First-principles data

PET-OMat-S (machine-learned potential) gives trigonal Co4Pd (P-3m1) a min. optical phonon freq. at Γ (imag. as negative) of 42.96 1/cm. EAM (force field) predicts that tetragonal MoFe4 (I4/m) has a min. optical phonon freq. at Γ (imag. as negative) of 171.3 1/cm. PET-OMAD-S+D3(BJ) (machine-learned potential) gives monoclinic Hf4ZrSe10 (C2/m) a min. optical phonon freq. at Γ (imag. as negative) of 57.29 1/cm. PET-OMat-S (machine-learned potential) gives orthorhombic CsCuS (Cmcm) a min. optical phonon freq. at Γ (imag. as negative) of 37.60 1/cm. SevenNet-l3i5 (machine-learned potential) predicts that tetragonal SrAu2Ag2 (I4/mmm) has a min. optical phonon freq. at Γ (imag. as negative) of 52.03 1/cm. DFT-PBEsol predicts that orthorhombic SrMg2CrN4 (Pmn21) has a min. optical phonon freq. at Γ (imag. as negative) of 85.66 1/cm. DFT-PBEsol gives cubic MgZrRhIn (F-43m) a min. optical phonon freq. at Γ (imag. as negative) of 144.2 1/cm and a birefringence n∥ − n⊥ relative to the optic axis of 0.000. PET-OMat-S+D3(BJ) (machine-learned potential) predicts that tetragonal Mg2HgZnSe4 (I-42m) has a min. optical phonon freq. at Γ (imag. as negative) of 38.01 1/cm. SevenNet-l3i5+D3(BJ) (machine-learned potential) gives trigonal Li2PdBr6 (P-31m) a min. optical phonon freq. at Γ (imag. as negative) of 51.29 1/cm. PET-OMat-S (machine-learned potential) predicts that hexagonal Y2RuFe3 (P63/mmc) has a min. optical phonon freq. at Γ (imag. as negative) of 78.06 1/cm. DFT-PBEsol gives orthorhombic NbW6Mo5 (Immm) a min. optical phonon freq. at Γ (imag. as negative) of 120.7 1/cm. DFT-PBEsol predicts that monoclinic BaZnP (C2/m) has a min. optical phonon freq. at Γ (imag. as negative) of 52.41 1/cm. SevenNet-l3i5 (machine-learned potential) predicts that InGa2BAs4 (R3m) has a min. optical phonon freq. at Γ (imag. as negative) of 37.18 1/cm. MACE-MPA-0 (machine-learned potential) gives monoclinic Co2Pt2NiAl (C2/m) a min. optical phonon freq. at Γ (imag. as negative) of 82.47 1/cm. PET-OMat-S (machine-learned potential) gives orthorhombic ScWO4 (Cmmm) (remark: doubtful: it relaxed to a cell whose proportions differ from the given one's by over 8%) a min. optical phonon freq. at Γ (imag. as negative) of 101.3 1/cm. EAM (force field) predicts that trigonal Co2Pt3Ni (P-3m1) has a min. optical phonon freq. at Γ (imag. as negative) of 66.03 1/cm. PET-OMAD-S (machine-learned potential) predicts that monoclinic InGaS2 (P21/m) has a min. optical phonon freq. at Γ (imag. as negative) of 39.93 1/cm. MACE-MPA-0 (machine-learned potential) predicts that monoclinic HfV2O6 (C2/m) has a min. optical phonon freq. at Γ (imag. as negative) of 86.51 1/cm. DFT-PBEsol predicts that tetragonal Cs2RuO2Cl4 (I4/mmm) has a min. optical phonon freq. at Γ (imag. as negative) of -111.1 1/cm. DFT-PBEsol gives FeCo3Pd3 (Imm2) a min. optical phonon freq. at Γ (imag. as negative) of 74.88 1/cm. DFT-PBEsol gives cubic Tl2GeF6 (thallium hexafluorogermanate) (Fm-3m) a min. optical phonon freq. at Γ (imag. as negative) of 41.63 1/cm, an ε∞ (isotropic average) of 2.761, an orientationally averaged refractive index in the long-wavelength limit of 1.662 and a birefringence n∥ − n⊥ relative to the optic axis of 0.000. rVV10 gives rhombohedral RaGa2Br6 (R3) a min. optical phonon freq. at Γ (imag. as negative) of 26.26 1/cm. PET-OMat-S (machine-learned potential) predicts that orthorhombic AuCu4 (Immm) has a min. optical phonon freq. at Γ (imag. as negative) of 83.71 1/cm. DFT-PBEsol gives MnPd4Cu4 (I4/mmm) a min. optical phonon freq. at Γ (imag. as negative) of 117.7 1/cm. DFT-PBEsol gives tetragonal Nb4Ir5Zn (P4/mmm) a min. optical phonon freq. at Γ (imag. as negative) of 51.92 1/cm. SevenNet-l3i5 (machine-learned potential) predicts that NiBiTe (P3m1) has a min. optical phonon freq. at Γ (imag. as negative) of 72.00 1/cm. DFT-PBEsol predicts that Ni4AgAl5 (P4/mmm) has a min. optical phonon freq. at Γ (imag. as negative) of 68.33 1/cm. DFT-PBEsol gives monoclinic NiVO4 (C2/c) a min. optical phonon freq. at Γ (imag. as negative) of 148.2 1/cm. DFT-PBEsol gives orthorhombic ScTaO4 (scandium orthotantalate) (Pmn21) a min. optical phonon freq. at Γ (imag. as negative) of 21.06 1/cm. PET-OMAD-S (machine-learned potential) gives hexagonal K2HfH6 (P-62m) a min. optical phonon freq. at Γ (imag. as negative) of 92.46 1/cm. DFT-PBEsol gives Zr5C4 (R-3m) a min. optical phonon freq. at Γ (imag. as negative) of 71.44 1/cm. DFT-PBEsol gives monoclinic W5Mo7 (C2/m) a min. optical phonon freq. at Γ (imag. as negative) of 101.5 1/cm.